Cu (Fm-3m), Co on Cu's site next to a vacancy of Cu, in the lowest form on its migration path
functional: GGA-PBEsol
remark: a rival form or path lies close; this method missed its lab check
defect relaxation volume: -5.2 Å^3

amorphous Si3N4, surface groups: 4.3 NH2/nm² + 4.3 NH/nm², reaction Mo(cht)(CO)3 → Mo(cht)(CO)2* + CO (Mo(cht)(CO)3 = tricarbonyl(cycloheptatriene)molybdenum) at a full inhibitor layer of acetylacetone (enol) (bound by Hacac + NH2* → C5H7O2* + NH3; 3.4 per nm²), 1.16 nm² surface unit cell
functional: ωB97M-V//r2SCAN+rVV10
remark: not checked against measurements; from a constrained structure, not a true saddle; its edge-sharing tetrahedra may be unusually reactive; one patch of a glass that a learned potential made; the slab has a lower form
ΔE‡ relative to the separated reactants: 5.52 eV
E_a from the adsorbed state: 6.20 eV
ΔE_TS = E_TS(with inhibitor) − E_TS(without inhibitor), best site on each surface: 4.98 eV

H2 adsorbate on Rh(111) precovered with ethylcyclopentadienyl at an areal density of 2.5 nm⁻², 1.57 nm² surface supercell
functional: r2SCAN+rVV10//rev-vdW-DF2
remark: the same calculation in rev-vdW-DF2 missed its lab check on clean surfaces; an adsorbed state may be short-lived; it may split as it lands; the slab's lower magnetic state isn't used; the clean surface's cell may differ in width; it binds differently on the clean surface
adsorption energy relative to that on the clean surface (positive = destabilized): 0.60 eV

perovskite-phase SrTiO3 with Ca occupying 4 of the Sr sites in 8 formula units, one quasi-random cell, (001) film at +2% biaxial strain, space group Pm
functional: r2SCAN+rVV10
remark: not checked against measurements; for one orientation of the dopants
in-plane stress (σ_xx + σ_yy)/2 (tensile positive): 3.7 GPa

hexagonal niobium nitride (NbN) (P-6m2), copper diffusion by exchange with a vacancy, Nb-substitutional, in a pair with V_Nb, rich limits at Δμ_i = 0 or zero vacancy formation energy, whichever is reached first, without other compounds
functional: r²SCAN
remark: this method missed its lab check; diffusion in real samples may be far faster
activation energy of diffusion with equilibrium vacancies, Nb-rich: 5.47 eV
activation energy of diffusion with equilibrium vacancies, N-rich: 2.81 eV

one Cl atom on free-standing graphene with a six-atom hole (one ring) whose 6 rim atoms each carry one H
functional: HSE06-D3(BJ) on r2SCAN+rVV10 geometries
remark: barely checked against measurements
E_ads at the preferred site (vs. isolated atom, > 0 if bound): 1.44 eV
energy relative to ½ Cl2 (at its deepest site): -0.12 eV

the reaction AlHF* → AlH* + F* on Al/Ir-terminated IrAl(110)
functional: harmonic transition-state theory on optB88-vdW//rev-vdW-DF2
remark: the same calculation in rev-vdW-DF2 missed its lab check on barriers; a bond is so stretched that an adsorbate may be little more than its pieces
base-10 logarithm of the forward reaction rate constant in s⁻¹ at 200 °C: -3.4
base-10 logarithm of the forward reaction rate constant in s⁻¹ at 300 °C: -0.6
base-10 logarithm of the forward reaction rate constant in s⁻¹ at 400 °C: 1.3

corundum-type gallium oxide, hydrogen dopant on an oxygen site (HO)
functional: r²SCAN
distance between H and its nearest neighbor Ga in the +1 charge state: 1.85 Å
magnitude of the H displacement from its lattice site for defect charge +1: 0.27 Å

LuGa3 (Pm-3m), averaged over orientations, single crystal with fully diffuse surfaces
functional: r2SCAN with spin–orbit coupling + a Boltzmann size-effect model
remark: not checked against measurements; its bulk resistivity comes from a calculation that missed its lab check
thin-film resistivity at 295 K and 5 nm thickness: 21.9 micro-ohm cm
thin-film resistivity at 295 K and 10 nm thickness: 17.4 micro-ohm cm
thin-film resistivity at 295 K and 20 nm thickness: 15.1 micro-ohm cm
thin-film resistivity at 295 K and 50 nm thickness: 13.7 micro-ohm cm

single gas-phase pair of neutral Rb and Te atoms, lowest state found, V(r)/(Z_1Z_2e²/4πε_0r)
functional: scalar-relativistic r2SCAN
remark: not checked against measurements
ratio of the interatomic potential to the unscreened nuclear Coulomb repulsion at 0.7 Å: 0.0246
ratio of the interatomic potential to the unscreened nuclear Coulomb repulsion at 0.8 Å: 0.0171
ratio of the interatomic potential to the unscreened nuclear Coulomb repulsion at 0.9 Å: 0.0121
ratio of the interatomic potential to the unscreened nuclear Coulomb repulsion at 1 Å: 0.00884
ratio of the interatomic potential to the unscreened nuclear Coulomb repulsion at 1.1 Å: 0.00660
ratio of the interatomic potential to the unscreened nuclear Coulomb repulsion at 1.2 Å: 0.00499

gas-phase oxidative addition of H2 to MoBr4 to form MoH2Br4
functional: ωB97M-V//ωB97X-D3(BJ)
remark: this method missed its lab check on activation energies; part of the path wasn't followed, so the barrier may be higher
enthalpy of activation at 298 K measured from the separated reactants along the singlet path: 187.0 kJ/mol

gas-phase dissociation AlH3(PMe3)⁻ (in loosely held pieces) → AlH2(PMe3)⁻ + H
functional: ωB97M-V//ωB97X-D3(BJ)
remark: not checked against measurements; the ion is at best metastable; a dipole-bound anion wouldn't show in this basis
energy change on dissociation at 0 K: 2.52 eV

clean silicon (001) 2×1 surface with SB steps of the rebonded type, reaction GeH4(g) → GeH3* + H* (dissociative adsorption) at two neighbouring rebonded atoms at a step's foot (bare Si and bare Si), surface cell area 4.73 nm²
functional: r2SCAN+rVV10
remark: not checked against measurements; a structure isn't fully relaxed; the steps were kept buckled, though a level form with spins is lower in some methods
ΔE_rxn from the separated reactants to the product: -2.57 eV

gas-phase reaction [ZnHEt]2 → 2 ZnHEt
functional: ωB97M(2)//PBE0-D3(BJ)
remark: not checked against measurements
ΔH_298K of dissociation: 45.4 kJ/mol

Nb(CH3)2Cl adsorbed on Si-terminated NbSi2(10-12)
functional: rev-vdW-DF2
remark: the surface itself rearranges
closest Nb(ads)–Si(surf) contact: 2.60 Å
shortest bond from adsorbate Nb to surface Nb: 2.95 Å
closest C(ads)–Nb(surf) contact: 2.57 Å
closest Cl(ads)–Nb(surf) contact: 2.60 Å
longest Nb-C bond length in the adsorbate: 2.26 Å
length of the Nb–Cl bond in the adsorbed state: 2.50 Å

gas-phase dissociative ionization e⁻ + HfCp2(NH2)2 → HfCp(NH2)2⁺ + Cp + 2 e⁻
functional: PBE0-D3(BJ)//ωB97X-D3(BJ)
remark: not checked against measurements
0 K thermochemical threshold energy: 9.35 eV